Within r2SCAN, DyCu4Al (P-6m2, no. 187) is found to have a formation energy per atom of -0.27 eV atom⁻¹. V4Mo2O13 (C2/m, no. 12) was studied in r²SCAN+U, where its bulk modulus B0 equals 168 GPa.